Simulation summary

amorphous InGaZnO4, O atom (bonded to 2 In and 1 Ga; 3.80 Å from the defect) at an O vacancy holding two H (charge +2; as one H on metal and a hydroxyl; the missing O was bonded to 3 In; nearest metals In at 2.0 Å, In at 2.1 Å, In at 2.3 Å, Zn at 3.1 Å and In at 3.2 Å)
functional: LAK on r2SCAN geometries
remark: such values missed their lab check; a learned potential made the glass
¹⁷O quadrupole coupling constant (C_Q): 4.83 MHz